First-principles data

Within r2SCAN, Li₂Mg₅H₁₂ (C2/m) is found to have a r2SCAN band gap without spin-orbit coupling of 2.46 eV.
C₂₀H₁₂Cl₂N₂ (P1̄) was studied in r2SCAN, where its r2SCAN band gap without spin-orbit coupling equals 2.61 eV.
Within r2SCAN, CsNbBr₆ (C2/c) is found to have a r2SCAN band gap without spin-orbit coupling of 1.77 eV.
Within r2SCAN, Sr₃Mg₂Cu₂P₄ (P3̄m1) is found to have a r2SCAN band gap without spin-orbit coupling of 0.50 eV.
C₁₂H₆O₄S₄ (P2₁/c) was studied in r2SCAN, where its r2SCAN band gap without spin-orbit coupling equals 1.19 eV.
Within r2SCAN, Hf₂FePdBi₂ (I4̄2d) is found to have a r2SCAN band gap without spin-orbit coupling of 0.73 eV.
Within r2SCAN, La3AgGeSe7 (P63) is found to have a r2SCAN band gap without spin-orbit coupling of 1.73 eV.
LiLaGeO4 (Pbcn) was studied in r2SCAN, where its r2SCAN band gap without spin-orbit coupling equals 5.12 eV.
Within r2SCAN, Mg₆Se₅S (C2/m) is found to have a r2SCAN band gap without spin-orbit coupling of 2.58 eV.
LuAc₂SbO₇ (Imma) was studied in r2SCAN, where its r2SCAN band gap without spin-orbit coupling equals 2.86 eV.
Within r2SCAN, C₁₈H₁₆Br₂N₄ (P2₁/c) is found to have a r2SCAN band gap without spin-orbit coupling of 1.90 eV.
Within r2SCAN, C₆HCl₆N (Pbcm) is found to have a r2SCAN band gap without spin-orbit coupling of 3.50 eV.